DFT results

r²SCAN+rVV10 gives HF on the (101) surface of α-cristobalite SiO$_{2}$ carrying 4.9 Si–H groups per nm² (molecular adsorption, coverage 0.61 nm⁻²) (remark: not checked against measurements) an adsorption energy (negative if bound) of -0.34 eV.
r2SCAN predicts that an O vacancy with added 2 F near the interface of HfO2/SiO2 on Si0.75Ge0.25(001) strained to Si (in amorphous SiO$_{2}$, 0.1 Å from interface 1, where SiO$_{2}$ meets the top (001) surface of Si$_{0.75}$Ge$_{0.25}$) (remark: one site in one model; one charge is only metastable; the same calculation in HSE06 missed its lab check) has a transition level above valence band of Si0.75Ge0.25 (+2/+1) of -0.18 eV, a transition level above valence band of Si0.75Ge0.25 (+2/0) of -1.07 eV and a transition level above valence band of Si0.75Ge0.25 (+1/0) of -1.95 eV.
PBEsol on HSE06 geometries gives nitrogen incorporated on the oxygen sublattice adjacent to nitrogen incorporated on the oxygen sublattice (N$_\text{O}$–N$_\text{O}$) in alpha-Al$_{2}$O$_{3}$ (space group R-3c) (charge +1, spin 1/2, about C1 symmetry, nucleus: Al with 4 O at 1.76 to 2.22 Å and 2 N at 1.86 to 2.05 Å, 2.05 Å from the atom with the most spin) (remark: the isotropic part lacks core polarization) an isotropic ²⁷Al hyperfine coupling a of -2.32 MHz and an axial ²⁷Al hyperfine coupling b (A∥ = a + 2b) of 3.71 MHz.
harmonic transition-state theory on optB88-vdW//rev-vdW-DF2 predicts that the reaction CH3C(C)(CH3)NH2* → CH3C(C)CH3* + NH2* on Ni(111) (remark: the same calculation in rev-vdW-DF2 missed its lab check on barriers) has a log10 of the forward rate constant in s⁻¹ (200 °C) of 2.9, a log10 of the forward rate constant in s⁻¹ (300 °C) of 4.8, a log10 of the forward rate constant in s⁻¹ (400 °C) of 6.1 and a log10 of the backward rate constant in s⁻¹ (300 °C, per site at unit coverages) of 1.4.
HISS gives Cl on O's site in amorphous In-Ga-Zn oxide (In:Ga:Zn = 1:1:4) (at an O site originally bonded to Zn at 1.91 Å, Zn at 1.92 Å, In at 2.08 Å) (remark: a learned potential made the glass; not checked against measurements; one site in one model; includes a lasting rearrangement of the glass) a transition level below conduction band (+1/-1) of -0.45 eV.
optB88-vdW//rev-vdW-DF2 predicts that the reaction CHCHC* → C2H2* + C* on Si-terminated C54-TiSi2(111) (remark: the same calculation in rev-vdW-DF2 missed its lab check; the saddle has no imaginary mode on a rigid slab) has an activation barrier from the adsorbed reactant of 1.17 eV.
r²SCAN+rVV10 gives antipolar ZrO$_{2}$, orthorhombic, SG 61 (Pbca) (0% biaxial strain relative to the polar phase's (001) plane, lowest-energy orientation for this phase) an effective coordination number of Zr of 6.8, a mean bond length of Zr of 2.149 Å, an effective coordination number of O of 3.5 and a mean bond length of O of 2.147 Å.
r²SCAN+rVV10//rev-vdW-DF2 predicts that Ta(CH$_{3}$O)(NH$_{3}$)* decomposition to Ta(CH$_{3}$O)* and NH$_{3}$* over the N-terminated (10-11) facet of epsilon-TaN (remark: the same calculation in rev-vdW-DF2 missed its lab check) has an activation barrier from the adsorbed reactant of 0.69 eV.
HSE06 (partly with r²SCAN force constants) + T-matrix and Boltzmann transport gives lead incorporated on the carbon sublattice (Pb$_\text{C}$) in 4H-SiC (4H, hexagonal carbon site, neutral charge state, defect density 1e20 cm⁻³) (remark: the same calculation in r2SCAN missed its lab check; from a small supercell, whose images affect the defect strongly) a mean phonon-defect scattering rate (2 THz) of 11 ns⁻¹, a mean phonon-defect scattering rate (3 THz) of 1100 ns⁻¹, a mean phonon-defect scattering rate (4 THz) of 120 ns⁻¹, a mean phonon-defect scattering rate (6 THz) of 49 ns⁻¹, a mean phonon-defect scattering rate (8 THz) of 120 ns⁻¹ and a mean phonon-defect scattering rate (12 THz) of 120 ns⁻¹.
transition-state theory on optB88-vdW//r²SCAN+rVV10 predicts that phenylphosphonic acid adsorbed on bare Mo(110) surface (supercell area of 1.12 nm²) (remark: not checked against measurements) has a Arrhenius activation energy of molecular desorption (250 °C) of 3.60 eV, a log10 of the rate constant of molecular desorption in s⁻¹ (150 °C) of -22.8, a log10 of the rate constant of molecular desorption in s⁻¹ (250 °C) of -14.6, a log10 of the rate constant of molecular desorption in s⁻¹ (350 °C) of -9.1 and a log10 of the rate constant of molecular desorption in s⁻¹ (450 °C) of -5.1.
HSE06 + Boltzmann transport with a constant mean free path predicts that RhGa$_{3}$ (space group P4$_{2}$/mnm) (relaxed using the r2SCAN functional) (remark: the same calculation in r2SCAN missed its lab check) has an apparent carrier density from the size of the mean Hall coefficient at 295 K of 1.86 ×10²² cm⁻³ and a Hall mobility at 295 K per nm of mean free path of 0.571 cm²/(V s).
RPBE//rev-vdW-DF2 predicts that SiFCH3(ads) → SiCH3(ads) + F(ads) on Si-terminated Mo3Si(110) has an activation barrier from the adsorbed reactant of 0.49 eV.
r2SCAN predicts that Ta at the coincidence interface of Ru(0001) with Ta-terminated WC-type TaN(0001) (one impurity atom per 1.01 nm², near-coincidence match of 16:13 surface cells, in-plane rotation 13.9°, misfit accommodated by straining TaN 2.2% and 2.2%) (remark: this method missed its lab check; an idealized interface, with no sites tried inside the TaN; the host has moments that may be an artifact; the conductor would break within itself first) has a Rice-Wang change in the work of separation per solute atom (negative if embrittling) (solute on the Ru fracture surface) of -0.33 eV and a change in the work of separation per area (solute on the Ru fracture surface) of -0.05 J/m².
r²SCAN molecular dynamics predicts that the recoil ejection of HfF from the surface of initially bare monoclinic HfO2(-111), then modified (O replaced by 2 F: 5.3 per nm²) (kick along the outward normal to the group HfF as a whole, which has 3 Hf-O and 4 Hf-F bonds to the surface and whose Hf lies 1.86 Å below the highest atom, 1.31 nm² cell at 0 K, one trajectory after a recoil of 20.54 eV) (remark: may be off, as the trajectory didn't conserve energy well) has a kinetic energy of the HfF along the normal (at 113.55 fs) of 3.54 eV, a kinetic energy of the HfF along the normal (at 142.77 fs) of 2.99 eV, a kinetic energy of the HfF along the normal (at 171.8 fs) of 3.55 eV, a kinetic energy of the HfF along the normal (at 198.38 fs) of 2.30 eV and a kinetic energy of the HfF along the normal (at 234.59 fs) of 2.22 eV.
ωB97M-V//ωB97X-D3(BJ) gives gaseous Ta(OEt)⁺ (cation of: ethoxotantalum) (remark: a ground state's spin is unsure) a ground-state spin multiplicity of 4.
r²SCAN-D4//ωB97X-D3(BJ) gives the gas-phase ion-pair process e⁻ + AsO(OH) → AsO⁺ + OH⁻ + e⁻ (remark: not checked against measurements) a thermochemical threshold energy at 0 K of 10.79 eV.